When the Ba2CdTe3(001) surface (Pnma, no. 62) is calculated with band alignment in G0W0 (on r2SCAN's bands) (remark: from the mean of two faces 1.0 eV apart), the G0W0 ionization potential is 5.77 eV and the depth of the G0W0 conduction band minimum below the vacuum level at the most stable surface is 3.08 eV.
We ran band alignment in G0W0 (on r2SCAN's bands) on the (110) surface of zinc-blende InAs (F-43m) and found that its G0W0 ionization potential is 5.58 eV and its depth of the G0W0 conduction band minimum below the vacuum level at the most stable surface is 5.23 eV. As measured, it has an ionisation energy of 5.31 eV (single crystal, (110) face, 2.5e+15 carriers per cm³, 300 K, photoelectric emission) and an electron affinity of 4.9 eV (single crystal, (110) face, photoelectric threshold minus gap).